Calculated properties

gaseous WCl5(NHMe), name: pentachloro(methylamido)tungsten by binary-encounter-Bethe (BEB) theory on G0W0 levels//ωB97X-D3(BJ) (remark: not checked against measurements) => total cross section for ionization by electron impact at 12 eV 0.803 Å², total cross section for ionization by electron impact at 15 eV 4.32 Å², total cross section for ionization by electron impact at 20 eV 11.1 Å², total cross section for ionization by electron impact at 30 eV 20.1 Å², total cross section for ionization by electron impact at 50 eV 26.9 Å², total cross section for ionization by electron impact at 70 eV 28.0 Å²
gaseous TiCl3(OAc), name: (acetato)trichlorotitanium by binary-encounter-Bethe (BEB) theory on G0W0 levels//ωB97X-D3(BJ) (remark: not checked against measurements) => total cross section for ionization by electron impact at 12 eV 0.138 Å², total cross section for ionization by electron impact at 15 eV 2.35 Å², total cross section for ionization by electron impact at 20 eV 6.97 Å², total cross section for ionization by electron impact at 30 eV 13.6 Å², total cross section for ionization by electron impact at 50 eV 19.3 Å², total cross section for ionization by electron impact at 70 eV 20.7 Å²